DFT results

elementary step Hf(NH)Cl2* → Hf(NH)Cl* + Cl* at the Hf/N-terminated (100) surface of HfN by rev-vdW-DF2 → Hf-Cl distance in the transition state (breaking bond) 3.47 Å, magnitude of the transition state's imaginary frequency (rigid slab) 71 cm-1, net Bader charge on the adsorbate in the transition state -1.16 e, zero-point correction to the forward barrier -0.01 eV